Computed values

Task: estimate the DFT (PBEsol) result for Cu3FeSe2S2 [Cmm2].
Answer: E_form -0.26 eV/atom

Q: What does SevenNet-0 (machine-learned potential) give for Fe3Pb [No. 194] (remark: without LO-TO splitting)?
A: The ω_max(Γ) is 193 cm-1.

Q: What does evGW0@r²SCAN give for Cs2SnCl3Br [No. 107]?
A: The computed band gap is 3.02 eV.

Q: What does DFT (PBEsol) give for cubic perovskite KZnF3 (ε_biax = +1.2% in the (110) plane)?
A: The energy relative to the unstrained structure is 1.193 meV atom⁻¹ and the average in-plane stress (tensile positive) is 1.540 GPa.

Task: estimate the MACE-MPA-0 (machine-learned potential) result for LaPd6As [P4/mmm] (remark: without LO-TO splitting).
Answer: ω_max(Γ) 164 cm-1

Task: estimate the HSE06 hybrid DFT result for BePbPSb [No. 9].
Answer: N(E) within ~0.2 eV of E_F 0.030 states/eV per atom, shear modulus (VRH average) 38.16 GPa, polycrystalline Young's modulus (Hill) 94.07 GPa, Voigt-Reuss-Hill Poisson ratio ν_VRH 0.233, v_L (polycrystal) 4.181 km s⁻¹ and aggregate shear-wave velocity V_S 2.468 km s⁻¹

Q: What does HSE06+D3(BJ) give for CuAgIrBr6 [R3] (+1.2% biaxial strain in the (0001) plane)?
A: The computed band gap is 0.00 eV.

Q: What does EAM (force field) give for WPd3Cu2 [P4/mmm] (+1% biaxial strain in the (001) plane)?
A: The cell volume per atom is 14.7 A^3/atom.